{"compound": "fresnoite-type V₃Tl₂O₈", "system": "ion: Cu, by: interstitial, directions: 1", "method": "a search for hops corrected in HSE06 (with a learned potential, which alone relaxed some or all structures)", "lowest barrier to long-range interstitial Cu migration with the HSE06 hybrid functional [eV]": 0.74}
{"compound": "AuMn₂LaTe₂O₁₂", "space_group": "P-1, triclinic", "method": "r²SCAN+U", "shear modulus [GPa]": 49, "modulus of elasticity [GPa]": 129}
{"compound": "Ni₆La₂BaB₆C₃", "space_group": "I4/mmm, tetragonal", "method": "DFT-r2SCAN", "E_form [eV atom⁻¹]": -0.3}
{"compound": "Al₂₀Mg₂Na₄O₃₃F₂ (0001)", "space_group": "R-3m, rhombohedral", "method": "DFT-r2SCAN", "IP [eV]": 5.9}
{"compound": "IrFeTa₆ (111)", "space_group": "Pm-3, cubic", "method": "DFT-r2SCAN", "surface energy σ [J/m²]": 2.9}
{"compound": "cubic inverse perovskite Sr₃GeO", "method": "r²SCAN+rVV10", "E_form [eV atom⁻¹]": -1.6}
{"compound": "SnTc₂Mo₇", "space_group": "Cmcm, orthorhombic", "system": "no spin", "method": "r²SCAN+rVV10", "atomic volume [Å^3/atom]": 16}
{"compound": "GaScO₃", "space_group": "P6₃/mmc, hexagonal", "method": "DFT-r2SCAN", "atomic volume [Å^3/atom]": 11}
{"compound": "KHf2BTe2", "space_group": "P-3m1", "method": "DFT-r2SCAN", "net spin moment [Bohr magnetons per atom]": 0.0}
{"compound": "Pd₅ScSi", "space_group": "P4/mmm, tetragonal", "method": "DFT-r2SCAN", "net spin moment [Bohr magnetons per atom]": 0.0}
{"compound": "W₂CuAc₂La₄O₁₃Cl₅", "space_group": "P-1, triclinic", "method": "r²SCAN+rVV10", "shear modulus [GPa]": 52, "modulus of elasticity [GPa]": 134}
{"compound": "Ga₂Te₃", "space_group": "Cc, monoclinic", "experimental value": "Ga2Te3 (F-43m): formation enthalpy = -199 kJ/mol (298 K, calorimetry)", "method": "r²SCAN+rVV10", "E_form [eV atom⁻¹]": -0.4}